DFT results

α-cristobalite SiO2(101) surface with 4.9 single silanol groups per nm², band of the antisymmetric Si-C stretch of CH3 bonded to Si (mixed with the motion of the slab's own bonds; rock of CH3 bonded to Si; 2 modes per cell) at the reacting site before the step O-SiMe3* + HfCl4 → O-HfCl3* + SiMe3Cl (earlier: SiMe3(NMe2) binds at O-H and loses NMe2 as HNMe2), cell covering 1.6 square nanometres
functional: PBEsol
avg. bond length (stretching bonds): 1.864 angstrom